* Hf4C3S (P63/mmc): DFT (r2SCAN) λ at the reflectance dip 490 nm, minimum reflectance of the dip 29 %
* Pt$_{9}$CuAl$_{2}$ (P4/mmm): DFT (r2SCAN) λ at the reflectance dip 700 nm, minimum reflectance of the dip 58 %
* BaCdSb$_{2}$ (I4/mmm): r2SCAN+rVV10 λ at the reflectance dip 720 nm, minimum reflectance of the dip 25 %
* Ca5AgSn4 (P4/mmm): DFT (r2SCAN) λ at the reflectance dip 460 nm, minimum reflectance of the dip 39 %
* Ca$_{2}$ZnGa$_{3}$ (Fmmm): DFT (r2SCAN) λ at the reflectance dip 390 nm, minimum reflectance of the dip 40 %
* CoGaAl (Pnma): DFT (r2SCAN) λ at the reflectance dip 490 nm, minimum reflectance of the dip 34 %
* La$_{3}$Mg$_{3}$Ga$_{8}$ (Immm): DFT (r2SCAN) λ at the reflectance dip 540 nm, minimum reflectance of the dip 59 %
* MgAg2ZnAl (P3m1): DFT (r2SCAN) λ at the reflectance dip 730 nm, minimum reflectance of the dip 35 %
* Y$_{6}$As$_{2}$Te$_{3}$S (C2/m): r2SCAN+rVV10 λ at the reflectance dip 480 nm, minimum reflectance of the dip 24 %
* SrPd2Ga3 (P6/mmm): DFT (r2SCAN) λ at the reflectance dip 480 nm, minimum reflectance of the dip 44 %
* ScRuGa$_{3}$ (Pm$\bar{3}$m): DFT (r2SCAN) λ at the reflectance dip 400 nm, minimum reflectance of the dip 42 %
* Ba2AlSn2 (C2/m): DFT (r2SCAN) λ at the reflectance dip 400 nm, minimum reflectance of the dip 41 %
* LaScGa$_{4}$ (P6/mmm): DFT (r2SCAN) λ at the reflectance dip 440 nm, minimum reflectance of the dip 49 %
* CaNpP$_{2}$ (R$\bar{3}$m): DFT (r2SCAN) λ at the reflectance dip 580 nm, minimum reflectance of the dip 34 %
* PdAuZn$_{4}$ (C2/m): DFT (r2SCAN) λ at the reflectance dip 400 nm, minimum reflectance of the dip 51 %
* PtSnP (P2$_{1}$/c): DFT (r2SCAN) λ at the reflectance dip 720 nm, minimum reflectance of the dip 47 %
* silicon hexaboride (SiB$_{6}$) (R$\bar{3}$m): DFT (r2SCAN) λ at the reflectance dip 400 nm, minimum reflectance of the dip 15 %
* La$_{2}$Ga$_{3}$Ge (Fmmm): DFT (r2SCAN) λ at the reflectance dip 510 nm, minimum reflectance of the dip 41 %
* Ti$_{2}$ReHg (P4/mmm): DFT (r2SCAN) λ at the reflectance dip 560 nm, minimum reflectance of the dip 47 %
* Mg$_{2}$PtSi$_{2}$ (C2/m): DFT (r2SCAN) λ at the reflectance dip 480 nm, minimum reflectance of the dip 47 %
* HfReSi (P$\bar{6}$2m): DFT (r2SCAN) λ at the reflectance dip 410 nm, minimum reflectance of the dip 48 %
* Sc$_{2}$HfRu$_{3}$ (P$\bar{3}$m1): DFT (r2SCAN) λ at the reflectance dip 720 nm, minimum reflectance of the dip 34 %
* Ca$_{2}$Cu$_{4}$AuAs$_{3}$ (P$\bar{4}$m2): DFT (r2SCAN) λ at the reflectance dip 500 nm, minimum reflectance of the dip 37 %
* Sr2ZnGa3Ge4 (P-4m2): DFT (r2SCAN) λ at the reflectance dip 530 nm, minimum reflectance of the dip 55 %